{"formula": "SiHMe3 adsorbed on Si0.5Ge0.5(100)-(2×1), with one H on each dimer atom", "case": "molecularly adsorbed at 0.82 per nm²", "xc": "HSE06-D3//r2SCAN+rVV10", "remark": "not checked against measurements; one random arrangement of the alloy", "adsorption energy (negative if bound) [eV]": -0.45}
{"formula": "Si(nPr)(OMe)3 adsorbed on α-cristobalite SiO2(101) with 4.9 single silanols per nm²", "case": "molecularly adsorbed at 0.61 per nm²", "xc": "HSE06-D3//r2SCAN+rVV10", "remark": "the same calculation in r2SCAN+rVV10 missed its lab check", "adsorption energy (negative if bound) [eV]": -1.16}
{"formula": "TiCpCl3 adsorbed on Si-terminated C49-TiSi2(021) (axes a < c < b)", "xc": "RPBE//rev-vdW-DF2", "remark": "the same calculation in rev-vdW-DF2 missed its lab check", "adsorption energy (negative if bound) [eV]": 0.87, "formation energy (against Ti(s), CH4(g), HCl(g) and H2(g)) [eV]": 2.96}
{"formula": "HF on Si(100)(2×1) with a single NH2 and a single H on each dimer, the NH2 groups aligned on one side of the row", "case": "molecularly adsorbed at 0.85 per nm²", "xc": "HSE06-D3//r2SCAN+rVV10", "remark": "not checked against measurements", "adsorption energy (negative if bound) [eV]": -0.74}